{"compound": "Fe3YBa2O8", "space_group": "P4/mmm, no. 123", "system": "(101) surface, O-terminated, with BaFe beneath, from the bulk band edges", "method": "r²SCAN+U", "IP [eV]": 3.9}
{"compound": "rhombohedral bismuth iron oxide", "system": "Bi and Fe on each other's sites, charge: 0", "method": "r²SCAN+U", "formation energy of a pair of neighbouring anti-site defects [eV]": 3.12}
{"compound": "SnPdNd", "space_group": "Pnma, no. 62", "system": "(001) surface, PdSn-terminated, with Nd beneath", "method": "r²SCAN", "directionally averaged tensile surface stress [N/m]": 1.2}
{"compound": "defect chalcopyrite zinc selenogallate", "system": "antisite Ga on the Zn sublattice (Ga_Zn), in the growth that favours it most", "method": "r²SCAN with HSE06 band edges", "defect formation energy E^f for a mid-gap Fermi level [eV]": -0.08}
{"compound": "β-germanium disulphide", "space_group": "P21/c, no. 14", "system": "Ge-site Sb (Sb_Ge), site 4e at 0.34 0.5 0.7", "method": "r²SCAN+rVV10 with HSE06 band edges", "unpaired electron count at charge +1": 0.00, "unpaired electron count at charge 0": 1, "unpaired electron count at charge -1": 0.00}
{"compound": "monoclinic strontium acetylide", "system": "(111) surface, C-terminated, with Sr beneath, from the bulk band edges", "method": "HSE", "conduction band minimum below the vacuum level [eV]": 2.7}
{"compound": "W0.5Cr0.5B", "space_group": "I41/amd, no. 141", "system": "random alloy", "method": "r²SCAN", "mean atomic volume [Å^3/atom]": 9}
{"compound": "FeCrP", "space_group": "Pnma, no. 62", "method": "r²SCAN", "formation energy per atom [eV atom⁻¹]": -0.5}
{"compound": "Rh2BaSi2", "space_group": "P21/c, no. 14", "system": "(001) surface, Si-terminated, with Rh and Si beneath", "method": "r²SCAN", "outward relaxation of surface Si atoms relative to the slab center [Å]": 0.03}
{"compound": "ZnRhRuTa", "space_group": "F-43m, no. 216", "system": "(111) surface, Rh-terminated, with Ta beneath", "method": "r²SCAN", "work function φ [eV]": 4.6}
{"compound": "CaO2", "space_group": "C2/c", "system": "Cl on O's site", "method": "r²SCAN with HSE06 band edges", "emission FWHM at 300 K for electron capture in charge state 0 [eV]": 0.78}
{"compound": "La2PdZn3", "space_group": "Pmm2", "system": "neutral La vacancy, site 1a at 0 0 0, La-rich", "method": "r²SCAN", "energy of formation [eV]": 2.8}
{"compound": "Cu3Tb3Sb4", "space_group": "I-43d, no. 220", "system": "Tb-site Zr (Zr_Tb)", "method": "r²SCAN with HSE06 band edges", "remark": "further charges may be stable; 4f levels left out", "charge-state transition level (+/0) referenced to the VBM [eV]": 0.57, "donor ionization energy (+/0) [eV]": 0.01}
{"compound": "AlZr3C2 MAX phase", "space_group": "P63/mmc, no. 194", "system": "(10-12) surface, terminated by a half-occupied layer of Al2C2, with Zr beneath", "method": "r²SCAN", "directionally averaged tensile surface stress [N/m]": 0.3}
{"compound": "Nb3TaLi4O12", "space_group": "R3, no. 146", "system": "(01-12) surface, terminated by a half-occupied layer of O, with 2 Li, 2 O and TaNb beneath and, on the other side, terminated by a half-occupied layer of O, with 2 O and 2 Nb beneath", "method": "r²SCAN", "mean surface excess energy per unit area [J/m²]": 1.44, "mean direction-averaged surface stress (tensile positive) [N/m]": -1.1}
{"compound": "grossular (Al2Ca3Si3O12)", "system": "Al-site Ti (Ti_Al)", "method": "HSE", "charge-state transition level (+/0) referenced to the VBM [eV]": 3.60, "donor ionization energy (+/0) [eV]": 3.46, "acceptor ionization energy (0/−) [eV]": 6.12, "charge-state transition level (0/−) under the CBM [eV]": 0.95}
{"compound": "Fe0.5Zn0.5Ta2O6", "space_group": "P42/mnm", "system": "random alloy", "method": "r²SCAN+U", "mean nearest-neighbour Fe–O distance [Å]": 2.14, "mean nearest-neighbour Zn–O distance [Å]": 2.12}
{"compound": "zinc-blende Si0.5Ge0.5", "space_group": "F-43m, no. 216", "system": "Si-site C paired with a Ge vacancy (C_Si–V_Ge), an ordered alloy", "method": "HSE", "remark": "C_Si–v_Ge(0) can rearrange into a lower defect; C_Si(0) can rearrange into a lower defect; v_Ge(0) can rearrange into a lower defect", "pairing energy ((C_Si-V_Ge) (q = 0) formed from C_Si (q = 0) + V_Ge (q = 0), energy cost of separating the pair) [eV]": 0.27}
{"compound": "Sr2BaO3", "space_group": "P-3m1, no. 164", "system": "antisite Sr on the Ba sublattice (Sr_Ba), in the growth that favours it most", "method": "r²SCAN with HSE06 band edges", "remark": "Its formation energy is below zero at every Fermi level, so either the crystal takes up this defect in bulk, or a competing phase that would limit it isn't listed", "formation energy at the VBM for charge state 0 [eV]": -0.21}
{"compound": "SbS2", "space_group": "C2/m, no. 12", "system": "(001) surface, Sb-terminated, with S beneath", "method": "r²SCAN+rVV10", "outward relaxation of surface Sb atoms relative to the slab center [Å]": -0.03}
{"compound": "K2Rb2OI2", "space_group": "I4/mmm, no. 139", "system": "K-site Ho (Ho_K)", "method": "r²SCAN+rVV10 with HSE06 band edges", "remark": "further charges may be stable", "N_unpaired (excluding 4f, q = +2)": 0.00, "N_unpaired (excluding 4f, q = +1)": 1, "N_unpaired (excluding 4f, q = 0)": 0.00}
{"compound": "indium gallium zinc oxide", "space_group": "P2/m, no. 10", "system": "In-site Hf paired with a Ga vacancy (Hf_In–V_Ga), an ordered alloy", "method": "HSE", "remark": "Hf_In–v_Ga(+3) can rearrange into a lower defect; the host may rearrange around Hf_In–v_Ga(+3); Hf_In–v_Ga(+2) can rearrange into a lower defect; the host may rearrange around Hf_In–v_Ga(+2); Hf_In–v_Ga can rearrange into a lower defect", "charge-state transition level (3+/2+) referenced to the VBM [eV]": 0.48, "charge-state transition level (3+/2+) under the CBM [eV]": 2.50}
{"compound": "Sn2Cd2SbP3", "space_group": "C2, no. 5", "system": "Sn-site Al (Al_Sn), in the growth that favours it most", "method": "r²SCAN+rVV10 with HSE06 band edges", "defect formation energy E^f for a mid-gap Fermi level [eV]": 0.60}
{"compound": "SnZrS3", "space_group": "Pnma, no. 62", "system": "Sn-site In (In_Sn), in the growth that favours it most", "method": "r²SCAN+rVV10 with HSE06 band edges", "formation energy at the VBM for charge state +1 [eV]": 0.26, "formation energy at the VBM for charge state 0 [eV]": 0.87, "formation energy at the VBM for charge state -1 [eV]": 1.61}
{"compound": "Ta0.25W0.75Se2", "space_group": "P63/mmc, no. 194", "system": "random alloy", "method": "r²SCAN+rVV10", "formation energy per atom [eV atom⁻¹]": -0.7}
{"compound": "AgGaSiS4", "space_group": "I-4", "system": "S vacancy", "method": "HSE", "charge-state transition level (2+/0) referenced to the VBM [eV]": 0.96, "charge-state transition level (2+/0) under the CBM [eV]": 2.59, "acceptor ionization energy (0/−) [eV]": 2.22, "charge-state transition level (0/−) under the CBM [eV]": 1.34, "charge-state transition level (−/2−) referenced to the VBM [eV]": 2.84, "charge-state transition level (−/2−) under the CBM [eV]": 0.71}
{"compound": "BaSi7P10", "space_group": "P1", "system": "P on Si's site, site 1a at 0.67 0.38 0.17", "method": "r²SCAN with HSE06 band edges", "remark": "further charges may be stable", "charge-state transition level (+/−) referenced to the VBM [eV]": 1.19, "charge-state transition level (+/−) under the CBM [eV]": 0.19}
{"compound": "AgGaTe0.75S1.25", "space_group": "I-42d", "system": "random alloy", "method": "r²SCAN+rVV10", "alloy mixing energy E_mix [meV atom⁻¹]": 34.6, "interaction parameter Ω [eV per shared site]": 0.295, "density [g/cm³]": 5.38, "departure of the cell volume from Vegard's law (positive if larger) [%]": -0.6}
{"compound": "SnAuCa", "space_group": "Imm2, no. 44", "system": "(011) surface, Au-terminated, with Ca beneath", "method": "r²SCAN", "work function φ [eV]": 3.0}
{"compound": "MgAg2SiTe4", "space_group": "I-42m, no. 121", "system": "Te vacancy (V_Te)", "method": "r²SCAN+rVV10 with HSE06 band edges", "remark": "further charges may be stable", "charge-state transition level (2+/+) referenced to the VBM [eV]": 0.18, "charge-state transition level (2+/+) under the CBM [eV]": 1.25, "charge-state transition level (+/0) referenced to the VBM [eV]": 0.43, "donor ionization energy (+/0) [eV]": 1.00}
{"compound": "Mn4BaO8", "space_group": "I4/m, no. 87", "method": "r²SCAN", "mean atomic volume [Å^3/atom]": 11}
{"compound": "ScTeI", "space_group": "Pmmn, no. 59", "method": "r²SCAN+rVV10", "mean atomic volume [Å^3/atom]": 34}